Calculated properties

LiZrRhPb (F-43m) was studied in BLYP, where its cell volume per atom equals 18.6 Å3/atom.